DFT results

Within ωB97X-D3(BJ), the transition state for conversion of SnHCl3 and H2 into SnH2Cl2 and HCl by homogeneous vapor-phase protonolysis (on the singlet potential energy surface) is found to have a length of the developing hydrogen–chlorine bond of 1.64 Å and a MBO of the forming H–Cl bond of 0.36.
Within ωB97X-D3(BJ), the pre-reaction complex of the gas-phase protolysis NbCl5 + CH3C(O)OH → Nb(CH3C(O)O)Cl4 + HCl (2S+1 = 1) is found to have a d(H–Cl) for the bond formed by the reaction of 2.09 Å and a Mayer bond order of the new H–Cl bond made by the reaction of 0.14.
the gas-phase adduct of Hf(OH)Cl3 with H2O preceding protonolysis to Hf(OH)2Cl2 and HCl (2S+1 = 1) was studied in ωB97X-D3(BJ), where its d(H–Cl) for the bond formed by the reaction equals 2.66 Å and its Mayer bond order of the new H–Cl bond made by the reaction equals 0.02.
Within ωB97X-D3(BJ), the transition state of the gas-phase protolysis Ti(NH2)2CpCl + NH3 → Ti(NH2)3Cp + HCl (on the singlet potential energy surface) is found to have a length of the developing hydrogen–chlorine bond of 1.28 Å and a MBO of the forming H–Cl bond of 0.98.
Within ωB97X-D3(BJ), the gas-phase adduct of Ru(NH2)2Cl2 with NH3 preceding protonolysis to Ru(NH2)3Cl and HCl (2S+1 = 1) is found to have a d(H–Cl) for the bond formed by the reaction of 2.74 Å and a Mayer bond order of the new H–Cl bond made by the reaction of 0.04.
Within ωB97X-D3(BJ), the gas-phase formation of WCl3I2 and HCl from WCl4I and HI by protonolysis is found to have a H–Cl internuclear separation for the new bond in the second-listed product of 1.28 Å and a MBO of the newly formed H–Cl bond in product 2 of 0.99.
the gas-phase silylation RhCl(PF3)2 + SiHCl3 → Rh(SiCl3)(PF3)2 + HCl was studied in ωB97X-D3(BJ), where its H–Cl internuclear separation for the new bond in the second-listed product equals 1.28 Å and its MBO of the newly formed H–Cl bond in product 2 equals 0.99.
the reactant complex of the gas-phase protolysis SnClF + HF → SnF2 + HCl (singlet) was studied in ωB97X-D3(BJ), where its d(H–Cl) for the bond formed by the reaction equals 2.19 Å and its Mayer bond order of the new H–Cl bond made by the reaction equals 0.10.
Within ωB97X-D3(BJ), the gas-phase adduct of Al(CH3)2Cl with CH3SH preceding protonolysis to Al(CH3S)(CH3)2 and HCl (2S+1 = 1) is found to have a d(H–Cl) for the bond formed by the reaction of 3.23 Å and a Mayer bond order of the new H–Cl bond made by the reaction of 0.00.
the gas-phase protolysis BClI2 + HI → BI3 + HCl was studied in ωB97X-D3(BJ), where its H–Cl internuclear separation for the new bond in the second-listed product equals 1.28 Å and its MBO of the newly formed H–Cl bond in product 2 equals 0.99.
the gas-phase adduct of Ta(CH3)3(OH)Cl with H2O preceding protonolysis to Ta(CH3)3(OH)2 and HCl (2S+1 = 1) was studied in ωB97X-D3(BJ), where its d(H–Cl) for the bond formed by the reaction equals 3.13 Å and its Mayer bond order of the new H–Cl bond made by the reaction equals 0.00.